With rev-vdW-DF2, we obtain for W substituting for one Si atom in the outermost atomic layer of Si-terminated NiSi2(111) (W displaced from the lattice site after relaxation) a vertical offset of W above the highest atoms of the clean substrate of -2.23 Å, a displacement Δr of W from its nominal lattice site of 2.23 Å, a r(W–nearest Si) of 2.48 Å, a r(W–nearest Ni) of 2.76 Å, a Bader charge on W of 0.19 e and a largest shift in a host atom's position of 0.29 Å.
With rev-vdW-DF2, we obtain for W in place of one Ta atom 4.6 Å below the Ta(110) surface a vertical offset of W above the highest atoms of the clean substrate of -4.60 Å, a displacement Δr of W from its nominal lattice site of 0.02 Å, a r(W–nearest Ta) of 2.82 Å, a Bader charge on W of -0.77 e and a largest shift in a host atom's position of 0.06 Å.
Calculations on the W_Ti point defect 4.2 Å beneath the Al-terminated (110) surface of γ-TiAl (indexing convention: 4 atoms per unit cell) with rev-vdW-DF2 yield a vertical offset of W above the highest atoms of the clean substrate of -4.17 Å, a displacement Δr of W from its nominal lattice site of 0.01 Å, a r(W–nearest Ti) of 2.73 Å, a r(W–nearest Al) of 2.82 Å, a Bader charge on W of -1.85 e and a largest shift in a host atom's position of 0.07 Å.
Calculations on W in place of one Ta atom 4.2 Å below the Si-terminated TaSi2(10-12) surface with rev-vdW-DF2 yield a vertical offset of W above the highest atoms of the clean substrate of -4.17 Å, a displacement Δr of W from its nominal lattice site of 0.02 Å, a r(W–nearest Si) of 2.59 Å, a Bader charge on W of 0.17 e and a largest shift in a host atom's position of 0.04 Å.
With rev-vdW-DF2, we obtain for W_Ru in RuAl(100) (Al-terminated, site depth 4.3 Å) a vertical offset of W above the highest atoms of the clean substrate of -4.45 Å, a displacement Δr of W from its nominal lattice site of 0.15 Å, a r(W–nearest Ru) of 2.55 Å, a r(W–nearest Al) of 2.68 Å, a Bader charge on W of -0.39 e and a largest shift in a host atom's position of 0.27 Å.
Calculations on W in place of one Si atom 0.3 Å below the Si-terminated C49-TiSi2(021) surface (axes a < c < b) with rev-vdW-DF2 (remark: the real surface would probably be partly covered by its own adatoms) yield a vertical offset of W above the highest atoms of the clean substrate of -0.38 Å, a displacement Δr of W from its nominal lattice site of 0.66 Å, a r(W–nearest Ti) of 2.55 Å, a r(W–nearest Si) of 2.58 Å, a Bader charge on W of -0.17 e and a largest shift in a host atom's position of 0.32 Å.
With rev-vdW-DF2, we obtain for W in place of one Ti atom 4.2 Å below the TiN(100) surface a vertical offset of W above the highest atoms of the clean substrate of -4.20 Å, a displacement Δr of W from its nominal lattice site of 0.04 Å, a r(W–nearest N) of 2.13 Å, a Bader charge on W of 1.65 e and a largest shift in a host atom's position of 0.07 Å.
Calculations on W_Al in IrAl(110) (Al/Ir-terminated, site depth 4.4 Å) with rev-vdW-DF2 yield a vertical offset of W above the highest atoms of the clean substrate of -4.29 Å, a displacement Δr of W from its nominal lattice site of 0.10 Å, a r(W–nearest Ir) of 2.54 Å, a r(W–nearest Al) of 3.01 Å, a Bader charge on W of 1.15 e and a largest shift in a host atom's position of 0.16 Å.
Calculations on W in place of one Rh atom in the top plane of the Rh(110) surface with rev-vdW-DF2 yield a vertical offset of W above the highest atoms of the clean substrate of -0.10 Å, a displacement Δr of W from its nominal lattice site of 0.10 Å, a r(W–nearest Rh) of 2.48 Å, a Bader charge on W of 0.90 e and a largest shift in a host atom's position of 0.08 Å.
With rev-vdW-DF2, we obtain for W_Pd in Pd(111) (site depth 4.5 Å) a vertical offset of W above the highest atoms of the clean substrate of -4.49 Å, a displacement Δr of W from its nominal lattice site of 0.02 Å, a r(W–nearest Pd) of 2.69 Å, a Bader charge on W of 1.18 e and a largest shift in a host atom's position of 0.05 Å.